First-principles data

When C12H14N4 (P-1, #2) is calculated with r²SCAN and r²SCAN+rVV10, the optical dielectric constant is 3.23, the ionic part of the relative permittivity is 0.47, the refractive index (RI) is 1.80, the refractive index anisotropy (Δn) is 0.447, the normal-incidence reflectivity from ε∞ is 0.081 and the optical polarizability is 24.0 Å³ per formula unit.

When Tl2Se3 (C2/c, #15) is calculated with HSE06 hybrid DFT, the optical dielectric constant is 12.8, the refractive index (RI) is 3.58, the refractive index anisotropy (Δn) is 0.807, the normal-incidence reflectivity from ε∞ is 0.317 and the optical polarizability is 26.2 Å³ per formula unit.